formula	symmetry	case	method	remark	result
HZO	Pc	Al_Hf-W_Hf complex, polar orthorhombic phase, Hf and Zr in alternate (001) planes, charge -2, spin 3/2, about C1 symmetry, nucleus: Zr with 7 O at 2.04 to 2.24 Å, 3.39 Å from the atom with the most spin	PBEsol on HSE06 geometries	not checked against measurements	quadrupole coupling eQVzz/h of ⁹¹Zr 16.5 MHz
monoclinic zirconium dioxide	P2_1/c	Ca_Zr-Ta_Zr complex, charge -2, spin 1/2, about C1 symmetry, nucleus: Zr with 7 O at 2.06 to 2.27 Å, 3.43 Å from the atom with the most spin	PBEsol on HSE06 geometries	not checked against measurements	quadrupole coupling eQVzz/h of ⁹¹Zr -22.4 MHz
α-aluminum oxide	R-3c	Zn_Al-Zr_Al complex, charge +1, spin 1/2, about C1 symmetry, nucleus: Zr with 6 O at 1.96 to 2.19 Å, part of the defect, 4.28 Å from the atom with the most spin	DD-PBE0 on HSE06 geometries	-	quadrupole coupling eQVzz/h of ⁹¹Zr -32.9 MHz; net spin on the atom (in its Voronoi cell) -0.001 electrons
wurtzite aluminum nitride	P6_3mc	S_N-Zr_Al complex, charge -1, spin 1/2, about C1 symmetry, nucleus: Zr with 4 N at 2.13 to 2.50 Å and 1 S at 2.42 Å, part of the defect and with the most spin	HSE06	not checked against measurements; the ground state is unsure	quadrupole coupling eQVzz/h of ⁹¹Zr 5.60 MHz; field-gradient asymmetry η 0.56
orthorhombic hafnia	Pca2_1	Zr_Hf-V_O complex, charge -1, spin 1/2, on the O site with 4 Hf at a mean 2.18 Å, about C1 symmetry, nucleus: Zr with 6 O at 2.10 to 2.42 Å, part of the defect and with the most spin	r2SCAN on HSE06 geometries	not checked against measurements; the electron may be partly the host's own; the sign means little, as η is near 1	quadrupole coupling eQVzz/h of ⁹¹Zr 16.7 MHz
A-type lanthana	-	F_O-Zr_La complex, charge +1, spin 1/2, on the O site with 6 La at a mean 2.73 Å, about C1 symmetry, nucleus: Zr with 5 O at 2.06 to 2.16 Å, part of the defect and with the most spin	PBEsol on HSE06 geometries	not checked against measurements	quadrupole coupling eQVzz/h of ⁹¹Zr -67.2 MHz